Simulation summary

Compound	Space group	System	Theory	Remark	Result
Hf3Co3Ge2Si	P-6	-	PET-OMat-S (machine-learned potential)	-	formation enthalpy -0.68 eV atom⁻¹
Li2NaF3	No. 71	-	PBE	doubtful	minimum optical phonon frequency ω_min at the Γ point (imaginary modes negative) -89.33 1/cm
SnIn6Au2	No. 164	P-3m1 ordered phase, 17% dissimilar pairs	PET-MAD-S 1.6 (machine-learned potential)	-	ΔE relative to the P-3m1 ordered structure (33% unlike pairs) -3.648 meV/atom
Ta3Nb2C5	C2/m	-	PET-OMat-S (machine-learned potential)	-	bulk modulus 304 GPa